Calculated properties

According to r2SCAN, the (110) inverse spinel MgFe₂O₄ surface (space group Imma) (on: anion) has an adsorption energy of H on an anion of -1.74 eV.